Computed values

initially clean Cu(111) with 1.5 O atoms added per nm², recoil ejection of Cu from the surface, kick along the outward normal to Cu, 9 Cu-Cu and 1 Cu-O bonds to the surface, 1.09 Å below the highest atom, 0.66 nm² cell at 0 K
functional: r2SCAN
average Cu–Cu bond distance to the substrate before the kick: 2.56 angstrom
interatomic distance in the Cu–O bond to the surface before momentum transfer: 1.88 angstrom
q(Cu) of the kicked atom (Bader partitioning, before recoil): 0.24 e
average QTAIM charge of the Cu atoms directly bonded to it before the impulse: 0.06 e
average QTAIM charge of the O atoms directly bonded to it before the impulse: -0.99 e

α-cristobalite SiO$_2$(101) surface with 4.9 single silanol groups per nm², loss peak (mostly the O-H stretch of weakly hydrogen-bonded OH bonded to Si) in the infrared difference spectrum (after less before, reacting groups only, field normal to the surface, 20 cm-1 line width) of the step O-SiMe3* + AlMe3 → O-AlMe2* + SiMe4 (earlier: SiMe3(NMe2) binds at O-H and loses NMe2 as HNMe2), lateral cell size 1.6 nm²
functional: r2SCAN+rVV10
remark: not checked against measurements; the product may have lower forms
infrared (IR) absorption intensity lost per simulation cell, as for one line of the same height: 15 km/mol

zinc-blende SiGe, carbon–hydrogen defect pair (C$_{\mathrm{Si}}$–H$_{\mathrm{i}}$), ordered-alloy cell, spin magnetization 1 μB with defect charge 0 and 0 μB with defect charge -1, defect charge -1 taken in a metastable atomic arrangement
functional: DD-r2SCAN + one-dimensional multiphonon theory with HSE06 coupling
remark: the same atoms are lower as another defect; from an extrapolated curve; other routes probably dominate; such values missed their lab check badly, and real capture can be far faster
direct non-radiative multiphonon capture cross-section for holes at 300 K, defect initially in charge state -1: 1.2e-20 cm²

homogeneous gas-phase protolytic reaction between TiCl$_2$F$_2$ and HF producing TiClF$_3$ and HCl
functional: PW6B95-D3(BJ)//ωB97X-D3(BJ)
remark: the same calculation in ωB97M-V missed its lab check on activation energies
activation enthalpy ΔH‡ at 298 K for the singlet pathway from isolated reactants: 26.4 kJ mol⁻¹

Ag at the (11-24)[1-100] symmetric tilt grain boundary in hcp Ru, one solute atom per 0.65 nm²
functional: r2SCAN
remark: only its sign was checked against measurements; the host has moments that may be an artifact
free-surface minus interface segregation energy per solute atom (Rice-Wang, negative = embrittling), with the most stable site on either fracture surface: -1.40 eV
ΔW$_{sep}$ (solute at its lowest-energy fracture-surface site): -0.35 J/m^2

self-trapped holes (a peroxide at charge +2) in amorphous Ga-Zn oxide (Ga:Zn = 1:1), on atoms within a few Å of an O site at the top of the valence band, originally bonded to Ga at 1.99 Å, Zn at 2.00 Å, Zn at 2.04 Å, Ga at 2.05 Å, Fermi level at the conduction band minimum, against the perfect film
functional: r2SCAN
remark: a learned potential made the glass; not checked against measurements, and a related check on crystals missed; one site in one model; the holes would rather be in the valence band
defect formation energy E^f[X^q] for q = +2: 3.44 eV

GaP (gallium phosphide) (F$\bar{4}$3m), Ni interstitial at the P core of the perfect 60° dislocation, Burgers vector 1/2⟨110⟩, line along ⟨110⟩, glide plane (111), core structure: glide set, with a 5/7 ring and a single period, one defect per 15.4 Å of line
functional: dielectric-dependent r2SCAN hybrid on r2SCAN geometries
remark: the same calculation in r2SCAN missed its lab check in Si
binding energy to the dislocation in charge state 0 (positive = attractive): 1.39 eV

a-GeSe, reaction Ge-Se + H2O → Ge-OH + H-Se of one molecule with one Ge-Se bond, at one 2.47 Å bond picked as typical, with the attacked Ge bonded to 2 Se and 2 Ge, and the leaving Se to 3 Ge at angles of 111° and 116° to the bond
functional: r2SCAN+rVV10
remark: a learned potential made the glass
computed band gap at Γ of the host cell before the molecule is added: 1.00 eV
computed supercell band gap at Γ with the unreacted molecule nearby: 0.98 eV
computed band gap E$_g$ at Γ for the transition structure: 1.02 eV
computed E$_g$(Γ) of the product cell: 1.02 eV

one Zr atom on free-standing monolayer 1T-PtS2 with one S vacancy in the upper face, where it lands from below
functional: r2SCAN+rVV10
remark: this method missed its lab check
height above the mid-plane of the sheet: -2.32 angstrom

clean AlN(10$\bar{1}$0), ordered monolayer of the amine C6H7N (R-NH2 → RNH2*, R = phenyl), 3.24 molecules/nm², 1 per cell
functional: optB88-vdW on rev-vdW-DF2 geometries
remark: this kind of calculation missed its lab check; such changes were mostly too negative; protons moved, so the layer isn't quite the equation's product
WF shift vs. uncoated substrate (flat-band vacuum-level step): -0.80 eV

antiparallel bilayer of GaSe-type AlSe on SnS2 sliding from AbC AccA to AbC BaaB stacking, stacking sequence read from the bottom up, capital letters denote anions, lattice-matched by strain
functional: HSE06-D3(BJ) on r2SCAN+rVV10 geometries
remark: not checked against measurements
change in the electrostatic potential discontinuity, top-side minus bottom-side vacuum: -31.5 mV
out-of-plane 2D switchable polarisation (magnitude of ΔP$_z$/2): 0.140 pC/m

Cu-Al compound CuAl$_2$ (I4/mcm), vacancy-mediated cobalt diffusion, from substitutional Co on the Al sublattice plus an Al vacancy, the most stable pair having Co on an Cu site
functional: r2SCAN
net atomic charge of Co from Bader analysis, lowest-energy state: -2.76 e
magnetic moment of the cobalt atom in the minimum-energy configuration: 0 μB
defect relaxation volume in the ground state: -10.3 Å³
minimum Co-Cu distance in the ground state: 2.38 angstrom
minimum Co-Al distance in the ground state: 2.39 angstrom